## Hf2Se3 (010) surface (space group P21/m), 11.0 Å slab
HSE06 results
electron affinity: 4.11 eV

## Al2InBN4 (space group P-42m), Ti substitutional on In (Ti_In), 1 in every 8 substituted
LDA results
remark: doubtful: the moment doesn't fit the electron count, so bands are partly filled on this k-mesh
net spin moment of the cell: 0.703 μB
largest spin moment on one atom: 0.135 μB